DFT results

| Crystal | Case | Theory | Remark | Energy of molecular adsorption, with negative values meaning bound [eV] |
|---|---|---|---|---|
| amorphous SiO₂ surface with an OH density of 4.1 nm⁻² | bis(cyclopentadienyl)ruthenium adsorbed on a full inhibitor layer of butylphosphonic acid (bound by BuPO3H2 + OH* → PC4H10O3* + H2O; 3.4 per nm²), simulation cell cross-section 1.45 nm² | HSE06-D3(BJ)//r²SCAN+rVV10 | not checked against measurements; one patch of a glass that a learned potential made; the slab has a lower form | -0.80 |
| a-Si₃N₄ with 4.3 NH₂/nm² and 4.3 NH/nm² | methoxo(methyl)bis(methylcyclopentadienyl)hafnium adsorbed on a full inhibitor layer of acetic acid (bound by AcOH + NH2* → C2H3O2* + NH3; 4.3 per nm²), less one molecule per cell,, simulation cell cross-section 1.16 nm² | optB88-vdW//r²SCAN+rVV10 | not checked against measurements; one patch of a glass that a learned potential made; the slab has a lower form | -1.34 |
| bare W(110) | isopropoxodimethylaluminium adsorbed on a full inhibitor layer of (dimethylamino)trimethylsilane (bound by SiMe3(NMe2) → SiC5H14N* + ½ H2; 2.0 per nm²), less one molecule per cell,, 1.48 nm² cell | rev-vdW-DF2//r²SCAN+rVV10 | not checked against measurements | -2.54 |
| Ru(0001) (clean surface) | (tert-butylimido)tris(dimethylamido)tantalum adsorbed on a full inhibitor layer of aniline (bound by aniline → C6H6N* + ½ H2; 1.9 per nm²), less one molecule per cell,, simulation cell cross-section 1.57 nm² | rev-vdW-DF2//r²SCAN+rVV10 | not checked against measurements | -2.26 |